Simulation summary

HSE06 hybrid DFT predicts that the (101) surface of BaSr2Sc2O6 (I4/mmm) (4.0 Å film) has an ionization energy of 5.4 eV.